Simulation summary

B3LYP-D4/C-PCM with no outer waters run on [Fe(NH3)2(OH)(H2O)2]⁺(aq), trigonal bipyramidal, quintet finished: Fe–N(NH3) distance = 2.145 Å, bond distance between iron and the hydroxyl oxygen = 1.923 Å, bond length R(Fe–OH₂) = 2.266 Å